Simulation summary

Crystal	Symmetry	Functional	Result
MgCdSeS	P3m1	r2SCAN's bands fitted to HSE06's (with spin-orbit coupling)	band gap used in the calculation (HSE06 with spin-orbit coupling) 2.26 eV
MgAs2	I4_122	DD-r2SCANH with spin-orbit coupling	calculated VBM–CBM gap 1.6 eV
ThZnAsN	R-3m	HSE06	smallest vertical energy difference, up to 5 eV, between the electron band and the next band near the conduction band edge in HSE06 0.38 eV
ordered Hf0.5Zr0.5(10-12)	P-6m2	r2SCAN	E_surf 2.0 J/m^2